Bi$_2$Sb$_2$S$_3$Se$_3$ in #6 by PET-MAD-S 1.6+D3(BJ) (machine-learned potential) => polycrystalline shear modulus in the Voigt-Reuss-Hill approximation 9.22 GPa, Hill Young's modulus E$_H$ 24.73 GPa
InGaAl10N6P6 in P1 by SevenNet-0 (machine-learned potential) => polycrystalline shear modulus in the Voigt-Reuss-Hill approximation 36.09 GPa, Hill Young's modulus E$_H$ 95.96 GPa, maximum phonon frequency at Γ (simulation cell) 554.7 1/cm, excess enthalpy over a mechanical mixture of Cm GaAl$_5$N$_3$P$_3$ and Cm InAl$_5$N$_3$P$_3$ -1.020 meV per atom, ν$_{VRH}$ 0.329, Vickers hardness H$_V$ from an empirical formula 5.449 GPa
SnSi$_5$C$_6$ in #8 by DFT-PBEsol => polycrystalline shear modulus in the Voigt-Reuss-Hill approximation 159.0 GPa, Hill Young's modulus E$_H$ 378.6 GPa, ν$_{VRH}$ 0.190, Vickers hardness H$_V$ from an empirical formula 24.01 GPa
Nb$_8$CN$_5$ in #21 by PET-OMAD-S (machine-learned potential) => polycrystalline shear modulus in the Voigt-Reuss-Hill approximation 136.9 GPa, Hill Young's modulus E$_H$ 350.4 GPa, maximum phonon frequency at Γ (simulation cell) 693.6 1/cm, excess enthalpy over a mechanical mixture of I4/mmm Nb$_4$N$_3$ and I4/mmm Nb$_4$C$_3$ -4.324 meV per atom, ν$_{VRH}$ 0.280, longitudinal acoustic velocity (polycrystalline average) 7.343 km s⁻¹